Q: What does HSE06-D3(BJ)//r2SCAN+rVV10 give for the reaction Zr(acac)3* + F* + Hacac(g) → Zr(acac)4* + HF(g) at a top Zr atom (originally bonded to 6 F; already out on the surface, 6.4 Å from its lattice site) on fluorine-terminated m-ZrO2(-111) with a F surface density of 18.0 nm⁻² (in a rebuilt form of the surface, 1.33 nm² cell) (remark: not checked against measurements; a state may be metastable; crowded by its periodic images; the surface has many rebuilt forms, and lower ones may exist; the surface is metastable, as it has a lower form)?
A: The reaction energy of the ligand's uptake is 0.68 eV.